1. GaAlTi$_2$O$_6$ [R3, #146]: vdW-DF2 (remark: doubtful: it includes the strain energy of another functional's geometry) energy of mixing from AlGa3O6 and Ti3AlO6 in the R3 structure 58.50 meV/atom